First-principles data

LDA+U predicts that the K2PuCl6(001) surface (No. 12) (12.0 Å film) (remark: doubtful: the cells may differ in a second way, such as a distortion that only some of them made, so their differences needn't come from the stated change) has a CBM depth below vacuum of 5.47 eV.